amorphous HfO2 surface with 6.7 F atoms per nm², MoF6 adsorbed, 1.19 nm² periodic slab, gas held at 10 Pa / transition-state theory on HSE06-D3(BJ)//r2SCAN+rVV10 (remark: not checked against measurements; includes a rearrangement of the surface; one patch of a glass that a learned potential made; the slab has a lower form) / log10 of the equilibrium site occupancy (fraction of sites) by the intact molecule at 250 °C, neglecting reactions -0.6
amorphous SiO2 with 4.1 OH per nm², (2,4-dimethylpentadienyl)(ethylcyclopentadienyl)ruthenium adsorbed on a full inhibitor layer of (dimethylamino)trimethylsilane (bound by SiMe3(NMe2) + H* → SiC3H9* + C2H7N; 2.8 per nm²), 1.45 nm² cell, gas at 10 Pa / transition-state theory on r2SCAN+rVV10 (remark: not checked against measurements; one patch of a glass that a learned potential made; the slab has a lower form; with estimated vibrations) / log10 of the equilibrium site occupancy (fraction of sites) by the intact molecule at 250 °C, neglecting reactions -10.2
amorphous WO3 with 4.1 OH/nm² (model of the native oxide on W), MoCl5 adsorbed on a full inhibitor layer of bis(dimethylamino)dimethylsilane (bound by SiMe2(NMe2)2 + 2 H* → SiC4H13N* + C2H7N; 2.0 per nm²), less one molecule per cell,, 1.46 nm² periodic slab, gas held at 10 Pa / transition-state theory on HSE06-D3(BJ)//r2SCAN+rVV10 (remark: not checked against measurements; one patch of a glass that a learned potential made; with estimated vibrations) / log10 of the equilibrium site occupancy (fraction of sites) by the intact molecule at 400 °C, neglecting reactions -0.3
2×1 reconstruction of Si(100) with one OH and one H coadsorbed on each dimer and OH at the same end of every dimer in a row, HfCl4 adsorbed, 1.18 nm² periodic slab, gas held at 10 Pa / transition-state theory on HSE06-D3(BJ)//r2SCAN+rVV10 (remark: not checked against measurements) / log10 of the equilibrium site occupancy (fraction of sites) by the intact molecule at 250 °C, neglecting reactions -1.4
amorphous MoO3 with 4.1 OH per nm² (a model of molybdenum's native oxide), tetrakis(dimethylamido)hafnium adsorbed on a full inhibitor layer of aniline (bound by aniline + OH* → C6H6N* + H2O; 2.7 per nm²), 1.46 nm² cell, gas at 10 Pa / transition-state theory on optB88-vdW//r2SCAN+rVV10 (remark: not checked against measurements; one patch of a glass that a learned potential made; with estimated vibrations) / log10 of the equilibrium site occupancy (fraction of sites) by the intact molecule at 250 °C, neglecting reactions 0.0
hydroxylated m-ZrO2(-111) surface (4.5 bridging OH/nm²), butylphosphonic acid adsorbed, 1.33 nm² periodic slab, gas held at 10 Pa / transition-state theory on rev-vdW-DF2//r2SCAN+rVV10 (remark: not checked against measurements; includes a rearrangement of the surface) / log10 of the equilibrium site occupancy (fraction of sites) by the intact molecule at 250 °C, neglecting reactions 0.0
clean Cu(111) surface, HfI4 adsorbed on a full inhibitor layer of acetylacetone (enol) (bound by Hacac → C5H7O2* + ½ H2; 2.7 per nm²), 1.48 nm² periodic slab, gas held at 10 Pa / transition-state theory on r2SCAN+rVV10 (remark: not checked against measurements; it binds more strongly between the inhibitors; with estimated vibrations) / log10 of the equilibrium site occupancy (fraction of sites) by the intact molecule at 250 °C, neglecting reactions -10.0
clean Mo(110) surface, Mo(CO)6 adsorbed on a full inhibitor layer of butanethiol (bound by BuSH → C4H9S* + ½ H2; 5.9 per nm²), less one molecule per cell,, 1.54 nm² periodic slab, gas held at 10 Pa / transition-state theory on rev-vdW-DF2//r2SCAN+rVV10 (remark: not checked against measurements; with estimated vibrations) / log10 of the equilibrium site occupancy (fraction of sites) by the intact molecule at 250 °C, neglecting reactions -10.8
clean Ru(0001) surface, iodoethane adsorbed, 1.01 nm² periodic slab, gas held at 10 Pa / transition-state theory on r2SCAN+rVV10 / log10 of the equilibrium site occupancy (fraction of sites) by the intact molecule at 250 °C, neglecting reactions 0.0
amorphous Ta2O5 with 4.7 OH per nm², tetrakis(dimethylamido)hafnium adsorbed on a full inhibitor layer of (dimethylamino)trimethylsilane (bound by SiMe3(NMe2) + H* → SiC3H9* + C2H7N; 3.9 per nm²), less one molecule per cell,, 1.27 nm² cell, gas at 10 Pa / transition-state theory on HSE06-D3(BJ)//r2SCAN+rVV10 (remark: not checked against measurements; one patch of a glass that a learned potential made; the slab has a lower form; with estimated vibrations) / log10 of the equilibrium site occupancy (fraction of sites) by the intact molecule at 250 °C, neglecting reactions -9.4
OH-terminated amorphous Al2O3 (7.2 OH nm⁻²), MoOF4 adsorbed, 1.11 nm² periodic slab, gas held at 10 Pa / transition-state theory on rev-vdW-DF2//r2SCAN+rVV10 (remark: not checked against measurements; one patch of a glass that a learned potential made; the reference surface relaxed to a lower form; the slab has a lower form) / log10 of the equilibrium site occupancy (fraction of sites) by the intact molecule at 250 °C, neglecting reactions 0.0
β-Si3N4(0001) surface with OH and NH densities of 6.0 and 6.0 nm⁻², respectively, bis(acetylacetonato)dioxomolybdenum adsorbed, 1.50 nm² periodic slab, gas held at 10 Pa / transition-state theory on r2SCAN+rVV10 (remark: not checked against measurements; the slab has a lower form) / log10 of the equilibrium site occupancy (fraction of sites) by the intact molecule at 250 °C, neglecting reactions -2.9